Computed values

Q: What does harmonic transition-state theory on r²SCAN+rVV10//rev-vdW-DF2 give for the reaction TiHCl3* + H* → TiCl3* + H2* on Al-terminated γ-TiAl(110) (remark: the same calculation in rev-vdW-DF2 missed its lab check on barriers; the energy of spin polarization is rev-vdW-DF2's; the saddle is only one stage's, and another may be higher; DFT didn't follow the whole path; the slab's lower magnetic state isn't used)?
A: The log10(k_rev/s⁻¹) at 300 °C, per site at unit coverages is 7.0.

Task: estimate the harmonic transition-state theory on r²SCAN+rVV10//rev-vdW-DF2 result for dissociation of adsorbed SiClI2 into adsorbed SiClI and an adsorbed I atom on Ni-terminated δ-Ni2Si(100) (axes b < a < c) (remark: the same calculation in rev-vdW-DF2 missed its lab check on barriers; an adsorbate has partly split; the path may not begin at the reactant's pose; no saddle was found on the path).
Answer: log10(k_rev/s⁻¹) at 300 °C, per site at unit coverages 5.8